| formula | space group | method | enthalpy of formation [eV per atom] |
|---|---|---|---|
| BaAl2Ge2O8 | P-31c | r²SCAN | -2.67 |